First-principles data

crystal; case; functional; remark; apparent activation energy relative to the gas-phase reactant [eV]
reaction Ru(cymene)(chd)* → Ru(cymene)* + chd* on Ru(0001) precovered with 7.5 O per nm²; 1.59 nm² cell, chd: 1,3-cyclohexadiene, cymene: p-cymene; RPBE//rev-vdW-DF2; "the path may rise further; only an estimate, as no saddle converged"; 1.45
(CH3)3CNH2(ads) → CH3C(CH2)(CH3)NH2(ads) + H(ads) on Mo(110) at a CH2CHCHCH2 precoverage of 1.8 nm⁻²; 1.12 nm² of surface per periodic cell; r2SCAN+rVV10//rev-vdW-DF2; "the same calculation in rev-vdW-DF2 missed its lab check on clean surfaces' barriers; the layer has a lower arrangement that the search missed; any barrier to entering the layer is left out"; -0.66